Computed values

[DFT-r2SCAN] orthorhombic BeCN2 in Cmc21, No. 36: ΔEf = -0.6 eV atom⁻¹
[r2SCAN+rVV10] hexagonal BiSr4LiTe3 in P63/mmc, No. 194: ΔEf = -1.7 eV atom⁻¹
[DFT-r2SCAN] Zn2Ge2AsP3 in C2: ΔEf = -0.3 eV atom⁻¹
[r2SCAN+rVV10] wurtzite lithium bromide: ΔEf = -1.7 eV atom⁻¹ [measured: LiBr (cubic, Fm-3m): formation enthalpy = -350 kJ/mol]
[DFT-r2SCAN] hexagonal CuScSb in P-6m2, No. 187: ΔEf = -0.6 eV atom⁻¹
[DFT-PBEsol] RbTh2(AsO4)3 in C2/c: ΔEf = -2.3 eV atom⁻¹
[DFT-r2SCAN] Sc5As2Se in P4/nmm: ΔEf = -1.3 eV atom⁻¹
[r2SCAN+rVV10] orthorhombic VCuCs2Se4 in Fddd, No. 70: ΔEf = -1.1 eV atom⁻¹
[DFT-r2SCAN] trigonal CdPbTeO6 in P321, No. 150: ΔEf = -1.2 eV atom⁻¹
[DFT-r2SCAN] tetragonal Ti2CrFeAc2Ba2O12 in I-42d, No. 122: ΔEf = -3.2 eV atom⁻¹
[DFT-r2SCAN] BeV2O6 in C2: ΔEf = -2.6 eV atom⁻¹
[r2SCAN+rVV10] rhombohedral scandium oxyhydroxide in R3m, No. 160, nonmagnetic calculation: ΔEf = -2.8 eV atom⁻¹ [measured: ScO(OH) (orthorhombic): formation enthalpy = -1093.3 kJ/mol (298 K)]